[r2SCAN on HSE06 geometries] 4H-silicon carbide, complex of Sc replacing Si and Be replacing Si, 4H polytype, charge -2, spin 1/2, on the hexagonal site of Si and the quasi-cubic site of Si, about Cs symmetry, nucleus: C with 3 Si at 1.87 to 1.88 Å, 1 Be at 1.92 Å and 1 Sc at 2.79 Å, 3.2 Å from the atom with the most spin (remark: in a test radical the isotropic part was over 25% off the all-electron value): isotropic ¹³C hyperfine coupling constant = 6.03 MHz, b(¹³C) (where A∥ = a + 2b) = 2.62 MHz